DFT results

DFT (r2SCAN) gives Hf8CoAu2 (C2/m) a net magnetic moment μ of 0.0 Bohr magnetons per atom.

DFT (r2SCAN) predicts that ZnBi6P2O14F2 (C2/c, No. 15) has an avg. Bader charge (Bi) of 1.98 e, an avg. Bader charge (Zn) of 1.39 e, an avg. Bader charge (P) of 3.86 e, an avg. Bader charge (O) of -1.37 e and an avg. Bader charge (F) of -0.86 e.

r2SCAN+rVV10 predicts that Sr2ScZrAs4 (P2/m) has a bare conduction-electron plasma energy E_p of 2.90 eV, a lowest principal unscreened plasma frequency of 2.23 eV, a lowest plasmon excitation energy of 15.43 eV, a solar-weighted absorptance of an optically thick sample of 61 %, a luminous transmittance T_lum for a 10 nm thin film of 43 % and a width of the hyperbolic region of 0.00 eV.

hybrid DFT (HSE06) gives BiLa3S2 (P-3m1, No. 164) a calculated bandgap of 0.0 eV.

hybrid DFT (HSE06) gives ZrCu2TeSe2 (C2/m, No. 12) a calculated minimum direct band gap of 0.89 eV, a calculated band gap in the presence of spin-orbit coupling of 0.56 eV and a calculated smallest direct gap including spin–orbit coupling (SOC) of 0.83 eV.

DFT (r2SCAN) gives Sc2CaSiN4 (Cmcm, No. 63) an elastic stiffness constant C44 of 75.1 GPa, an elastic stiffness constant C55 of 127 GPa and an elastic stiffness constant C66 of 106 GPa.

r2SCAN+U gives MgCrVP2O10H2 (P-1, No. 2) a P 3p PDOS per atom integrated over occupied states of 1.0, a centre of gravity of the occupied P 3p states with respect to the top of the valence band of -6.73 eV, an O 2p PDOS per atom integrated over occupied states of 5.1 and a centre of gravity of the occupied O 2p states with respect to the top of the valence band of -4.57 eV.

DFT (r2SCAN) gives LaSrNaF6 (P3, No. 143) a main component V_zz of the EFG tensor at Na of 1.21 ×10²¹ V/m², a Na quadrupolar asymmetry parameter η_Q of 0.00, a Na quadrupolar coupling magnitude of 3.05 MHz, a highest nuclear quadrupole resonance frequency of sodium of 1.52 MHz, a main component V_zz of the EFG tensor at Sr of -0.96 ×10²¹ V/m² and a Sr quadrupolar asymmetry parameter η_Q of 0.00.